OFR2 predicts that In substituting for Hf in cotunnite HfO2 (Pnma) (1 in 8) (remark: doubtful: the moment doesn't fit the electron count, so bands are partly filled on this k-mesh) has a net μ_spin per cell of 0.580 μB and a highest spin moment of any atom of 0.059 μB.
HSE06 hybrid DFT gives a neutral vacant O site in Cu₂LaO₄ (#88) (28-atom simulation cell) a net μ_spin per cell of 6 μB and a highest spin moment of any atom of 0.697 μB.
r2SCAN+D3(BJ)-ATM gives a neutral vacant Sb site (site 4 of 5) in Al₇As₂Sb₅ (#1) (42-atom simulation cell) (remark: doubtful: the moment doesn't fit the electron count, so bands are partly filled on this k-mesh) a net μ_spin per cell of 0.778 μB and a highest spin moment of any atom of 0.111 μB.
r2SCAN meta-GGA gives a Se substitutional on As in NiCs₂As₂ (#15) (substituted fraction x = 1/12) a net μ_spin per cell of 1 μB and a highest spin moment of any atom of 0.251 μB.
HSE06 hybrid DFT predicts that a vanadium substitutional on Cr (next to 1 Cr, 1 Se and 5 Te) in Cr₅Te₆Se₂ (#12) (substituted fraction x = 1/10) has a net μ_spin per cell of 27.86 μB and a highest spin moment of any atom of 3.433 μB.
DFT (PBEsol) predicts that a neutral Mg vacancy in MgHgZn2Te4 (P3m1) (32-atom cell) (remark: doubtful) has a net μ_spin per cell of 0.385 μB and a highest spin moment of any atom of 0.061 μB.
DFT (PBEsol) gives a Ca substitutional on Lu in LuFrS₂ (#194) (substituted fraction x = 1/8) (remark: doubtful) a net μ_spin per cell of 0.303 μB and a highest spin moment of any atom of 0.023 μB.
TM gives a neutral vacant Sb site in ZnSr₂NSb (#11) (30-atom simulation cell) (remark: doubtful: the moment doesn't fit the electron count, so bands are partly filled on this k-mesh) a net μ_spin per cell of 0.828 μB and a highest spin moment of any atom of 0.022 μB.
r2SCAN meta-GGA gives Mn substituting for V (site 1 of 2) in V2CrGaO6 (R3) (1 in 8) a net μ_spin per cell of 6 μB and a highest spin moment of any atom of 3.933 μB.
DFT (PBEsol) gives a Mo substitutional on Te (site 3 of 5) in In₇Te₁₀ (#155) (substituted fraction x = 1/20) a net μ_spin per cell of 4 μB and a highest spin moment of any atom of 2.752 μB.
DFT (PBEsol) predicts that a neutral Nb-on-Li antisite (site 1 of 3) in Li5NbO5 (C2/c) (44-atom cell) (remark: doubtful: the moment doesn't fit the electron count, so bands are partly filled on this k-mesh) has a net μ_spin per cell of 1.833 μB and a highest spin moment of any atom of 0.651 μB.
DFT-LDA gives a Bi substitutional on Mn in CsMnCl₃ (cesium manganese chloride) (#221) (substituted fraction x = 1/8) a net μ_spin per cell of 4 μB and a highest spin moment of any atom of 4.477 μB.
PBEsol+D3(BJ) gives a Bi substitutional on Si in ordered Sn₀.₅Si₀.₅O₂ (#65) (substituted fraction x = 1/4) (remark: doubtful) a net μ_spin per cell of 0.246 μB and a highest spin moment of any atom of 0.030 μB.
DFT (PBEsol) predicts that a Cd substitutional on Si in C40 chromium disilicide (#180) (4.17% Cd doping) has a net μ_spin per cell of 0.074 μB and a highest spin moment of any atom of 0.025 μB.
r2SCAN+D3(BJ) predicts that a Ti substitutional on Zn in spinel zinc gallate (#227) (25% Ti doping) (remark: doubtful: the moment doesn't fit the electron count, so bands are partly filled on this k-mesh) has a net μ_spin per cell of 1.708 μB and a highest spin moment of any atom of 1.242 μB.
r2SCAN meta-GGA predicts that a Te substitutional on N (3-fold site) in Si₂CN₄ (#7) (substituted fraction x = 1/16) has a net μ_spin per cell of 0.999 μB and a highest spin moment of any atom of 0.251 μB.
TASK predicts that a S substitutional on I in Cr₂Se₂ClI (#25) (substituted fraction x = 1/4) (remark: doubtful) has a net μ_spin per cell of 23 μB and a highest spin moment of any atom of 3.438 μB.
DFT (PBEsol) predicts that a Pb substitutional on Li in FeLiCl₄ (#82) (substituted fraction x = 1/5) has a net μ_spin per cell of 24 μB and a highest spin moment of any atom of 3.648 μB.
DFT-LDA predicts that a Mn substitutional on Ge (site 2 of 3) in wollastonite-type calcium metagermanate (substituted fraction x = 1/6) has a net μ_spin per cell of 3 μB and a highest spin moment of any atom of 2.700 μB.
DFT (PBEsol) gives a Fe substitutional on Ga in hexagonal GaYO₃ (#185) (substituted fraction x = 1/6) a net μ_spin per cell of 5 μB and a highest spin moment of any atom of 3.748 μB.
HSE06 hybrid DFT gives a neutral vacant Ge site (site 1 of 2) in ordered Sn₀.₁₂₅Ge₀.₂₅Si₀.₆₂₅ (#25) (32-atom simulation cell) (remark: doubtful) a net μ_spin per cell of 0.250 μB and a highest spin moment of any atom of 0.037 μB.
DFT-LDA gives a neutral vacant F site (site 2 of 3) in MoLi₂OF₅ (#8) (27-atom simulation cell) a net μ_spin per cell of 4 μB and a highest spin moment of any atom of 1.611 μB.
r2SCAN meta-GGA predicts that a Sc substitutional on Mg in γ-magnesium orthosilicate (substituted fraction x = 1/8) has a net μ_spin per cell of 1 μB and a highest spin moment of any atom of 0.467 μB.
DFT (PBEsol) predicts that a Ga substitutional on Mg (site 2 of 2) in β-magnesium molybdate (25% Ga doping) has a net μ_spin per cell of 0.985 μB.